First-principles data

Task: estimate the r²SCAN result for cubic TiMnNiAl in F-43m.
Answer: imaginary part of the interband dielectric function at 0.5 eV 19, imaginary part of the interband dielectric function at 0.75 eV 22, imaginary part of the interband dielectric function at 1 eV 40, imaginary part of the interband dielectric function at 1.25 eV 39, imaginary part of the interband dielectric function at 1.5 eV 35 and imaginary part of the interband dielectric function at 2 eV 24